DFT results

According to SevenNet-0 (machine-learned potential), Rb2HgSe (Fm-3m) has a polycrystalline P-wave velocity of 2.264 km s⁻¹, a vt (polycrystal) of 1.157 km s⁻¹ and a Debye temperature from elastic wave velocities of 116.4 K.

According to DFT (PBEsol), MgBe3Se4 (P-43m) has a polycrystalline P-wave velocity of 5.372 km s⁻¹, a vt (polycrystal) of 2.929 km s⁻¹ and a Debye temperature from elastic wave velocities of 364.2 K.

According to PET-OMat-S (machine-learned potential), SrPd4In (F-43m) has a polycrystalline P-wave velocity of 3.900 km s⁻¹, a vt (polycrystal) of 1.827 km s⁻¹ and a Debye temperature from elastic wave velocities of 228.0 K.

According to MACE-MPA-0 (machine-learned potential), MgYAuGa (F-43m) has a polycrystalline P-wave velocity of 3.786 km s⁻¹, a vt (polycrystal) of 1.898 km s⁻¹ and a Debye temperature from elastic wave velocities of 230.8 K.

At the DFT (r2SCAN) level, LuInP2O8 (I-4m2) shows a polycrystalline P-wave velocity of 6.641 km s⁻¹, a vt (polycrystal) of 3.528 km s⁻¹ and a Debye temperature from elastic wave velocities of 523.6 K.

According to hybrid DFT (HSE06), ordered Mo0.75W0.25C (Cm) has a polycrystalline P-wave velocity of 5.802 km s⁻¹, a vt (polycrystal) of 3.077 km s⁻¹ and a Debye temperature from elastic wave velocities of 460.7 K.

At the DFT (PBEsol) level, Sc4Au4Cu3Ag (I4mm) shows a polycrystalline P-wave velocity of 4.262 km s⁻¹, a vt (polycrystal) of 2.150 km s⁻¹ and a Debye temperature from elastic wave velocities of 280.9 K.

According to DFT (PBEsol), CdZn5STe4Se (Cm) has a polycrystalline P-wave velocity of 3.852 km s⁻¹, a vt (polycrystal) of 2.010 km s⁻¹ and a Debye temperature from elastic wave velocities of 225.2 K.

At the DFT (PBEsol) level, Pt4NiPd3Si4 (I-42m) shows a polycrystalline P-wave velocity of 4.809 km s⁻¹, a vt (polycrystal) of 2.115 km s⁻¹ and a Debye temperature from elastic wave velocities of 295.6 K.

At the DFT (r2SCAN) level, HfTi2Ir9 (P-3m1) shows a polycrystalline P-wave velocity of 5.380 km s⁻¹, a vt (polycrystal) of 3.035 km s⁻¹ and a Debye temperature from elastic wave velocities of 410.5 K.

According to DFT (PBEsol), Ca2In2I5Cl (Amm2) has a polycrystalline P-wave velocity of 2.676 km s⁻¹, a vt (polycrystal) of 1.446 km s⁻¹ and a Debye temperature from elastic wave velocities of 145.9 K.

According to DFT (PBEsol), Sr2Mg2Pd2Sn3Ge (C2) has a polycrystalline P-wave velocity of 3.912 km s⁻¹, a vt (polycrystal) of 2.014 km s⁻¹ and a Debye temperature from elastic wave velocities of 234.6 K.

At the SevenNet-l3i5 (machine-learned potential) level, Hf8CN (Fm-3m) shows a polycrystalline P-wave velocity of 3.511 km s⁻¹, a vt (polycrystal) of 1.639 km s⁻¹ and a Debye temperature from elastic wave velocities of 207.3 K.

At the GFN1-xTB (tight binding) level, Al4Ga4P3As4Sb (Pm) shows a polycrystalline P-wave velocity of 5.091 km s⁻¹, a vt (polycrystal) of 2.740 km s⁻¹ and a Debye temperature from elastic wave velocities of 320.9 K.

At the PET-OMAD-S (machine-learned potential) level, SnSi3Ge3C (Cm) shows a polycrystalline P-wave velocity of 5.609 km s⁻¹, a vt (polycrystal) of 3.113 km s⁻¹ and a Debye temperature from elastic wave velocities of 384.6 K.

At the MACE-MPA-0 (machine-learned potential) level, ZrRuNiMg (F-43m) shows a polycrystalline P-wave velocity of 5.296 km s⁻¹, a vt (polycrystal) of 2.675 km s⁻¹ and a Debye temperature from elastic wave velocities of 355.4 K.